Calculated properties

According to r2SCAN meta-GGA, the intermetallic LiNi5Sn3 (111) surface (Cmcm, #63) (non-spin-polarized) (remark: perhaps lowered by a distortion) has a surface formation energy of 1.0 J/m².
At the r2SCAN+rVV10 level, the intermetallic Sc2Ta2W3Re2 (10-11) surface (P-3m1, #164) shows a surface formation energy of 3.2 J/m².
At the r2SCAN meta-GGA level, the (131) surface of Ca3Dy2O6 (C2/m) shows a surface formation energy of 0.8 J/m².
At the r2SCAN meta-GGA level, a (001) slab of zinc vanadium oxide Zn4V2O9 (P21, #4) shows a surface formation energy of 1.0 J/m².
At the r2SCAN meta-GGA level, the (111) surface of Ge2Si (Pmma) shows a surface formation energy of 1.3 J/m².
At the r2SCAN+rVV10 level, the CuHgBeAlTe4 (102) surface (I-4, #82) shows a surface formation energy of 0.5 J/m².
At the r2SCAN+rVV10 level, the (010) surface of Sc4RuCl6 (Pbam) shows a surface formation energy of 0.3 J/m².
According to r2SCAN meta-GGA, the intermetallic Pd2AuIn (101) surface (P4/mmm, #123) has a surface formation energy of 1.4 J/m².
At the r2SCAN meta-GGA level, the (10-10) surface of InZr4N3 (P63/mmc) shows a surface formation energy of 1.8 J/m².
At the r2SCAN meta-GGA level, a (10-12) slab of tantalum platinum carbide Ta4PtC3 (P63/mmc, #194) shows a surface formation energy of 2.5 J/m².
According to r2SCAN meta-GGA, a (0001) slab of tungsten molybdenum carbide W2Mo2C3 (P63/mmc, #194) has a surface formation energy of 2.6 J/m².
According to GGA-PBEsol, the intermetallic PtAlSn (100) surface (F-43m, #216) has a surface formation energy of 1.3 J/m².
At the r2SCAN meta-GGA level, a (112) slab of lithium vanadium oxide Li3VO4 (I-42m, #121) shows a surface formation energy of 0.8 J/m².
According to r2SCAN+rVV10, a (20-1) slab of actinium iridium carbide Ac3IrC4 (C2/m, #12) has a surface formation energy of 1.2 J/m².
According to r2SCAN meta-GGA, the Na2Li2Sr2CaSi2N6 (1-10) surface (P1, #1) (remark: may be polar) has a surface formation energy of 0.9 J/m².
According to r2SCAN meta-GGA, a (001) slab of tantalum vanadium phosphide Ta3VP4 (Pmm2, #25) has a surface formation energy of 2.4 J/m².